DFT results

Task: estimate the r2SCAN meta-GGA result for AlCoSi in P4/nmm.
Answer: density of states within about 0.4 eV of the Fermi energy 0.478 states/eV per atom

Q: What does WC give for WPt in Pmma?
A: The density of states within about 0.4 eV of the Fermi energy is 0.616 states/eV per atom.

Task: estimate the r2SCAN meta-GGA result for Mo6AlPt in Pm-3 (1 + 1 superlattice).
Answer: density of states within about 0.4 eV of the Fermi energy 0.691 states/eV per atom

Task: estimate the v2-sregTM result for CoGe<sub>2</sub>Pd in Pmc2<sub>1</sub> (1:1 superlattice).
Answer: density of states within about 0.4 eV of the Fermi energy 0.344 states/eV per atom

Task: estimate the DFT (PBEsol) result for Ni2CuPb in Pmmn.
Answer: density of states within about 0.4 eV of the Fermi energy 0.578 states/eV per atom

Q: What does rev-vdW-DF2 give for MnSSe in P3m1 (1:1 superlattice)?
A: The density of states within about 0.4 eV of the Fermi energy is 0.553 states/eV per atom, the spin polarization around the Fermi energy is -25.36 % and the largest local magnetic moment (spin contribution) is 2.704 μ_B.

Q: What does r2SCAN meta-GGA give for Lu2NAs in R-3m?
A: The density of states within about 0.4 eV of the Fermi energy is 0.146 states/eV per atom.

Task: estimate the v2-sregTM result for CrTi<sub>2</sub> in I4/mmm.
Answer: density of states within about 0.4 eV of the Fermi energy 1.599 states/eV per atom

Q: What does r2SCAN meta-GGA give for Fe<sub>2</sub>MgNb in Fm-3m?
A: The density of states within about 0.4 eV of the Fermi energy is 1.063 states/eV per atom, the spin polarization around the Fermi energy is -42.53 % and the largest local magnetic moment (spin contribution) is 2.899 μ_B.

Task: estimate the r2SCAN+SOC result for Ba2ScBiN6 in P4/mmm (1 + 1 superlattice).
Answer: density of states within about 0.4 eV of the Fermi energy 1.000 states/eV per atom

Task: estimate the LAK result for CuO<sub>2</sub>Tl in P6<sub>3</sub>/mmc.
Answer: density of states within about 0.4 eV of the Fermi energy 0.511 states/eV per atom

Task: estimate the r2SCAN meta-GGA result for C<sub>2</sub>Fe<sub>3</sub>Ni<sub>3</sub> in P321 (1:1 superlattice).
Answer: density of states within about 0.4 eV of the Fermi energy 0.739 states/eV per atom, spin polarization around the Fermi energy -43.80 % and largest local magnetic moment (spin contribution) 2.541 μ_B

Task: estimate the DFT-LDA result for Ti3Te in Cmcm.
Answer: density of states within about 0.4 eV of the Fermi energy 1.063 states/eV per atom

Task: estimate the r2SCAN meta-GGA result for Hf4C2TeSe in R3m (1 + 1 superlattice).
Answer: density of states within about 0.4 eV of the Fermi energy 0.166 states/eV per atom

Task: estimate the DFT (PBEsol) result for FeNbZr in P4/mmm (1:1 superlattice).
Answer: density of states within about 0.4 eV of the Fermi energy 0.862 states/eV per atom, spin polarization around the Fermi energy 3.00 %, largest local magnetic moment (spin contribution) 1.039 μ_B, MAE per atom (> 0 for easy axis) -0.006 meV per atom, uniaxial magnetocrystalline anisotropy constant K<sub>u</sub> (positive for easy axis) -0.056 MJ/m³ and orbital part of the moment on the most strongly magnetic element 0.012 μ_B

Q: What does vdW-DF-cx give for SSeV in P-3m1 (2:2 superlattice)?
A: The density of states within about 0.4 eV of the Fermi energy is 0.665 states/eV per atom.